gaseous MoCpBr(CO)2 | r2SCAN-D4//ωB97X-D3(BJ) | spin-splitting energy E(S = 1) − E(S = 0): 6.6 kJ mol⁻¹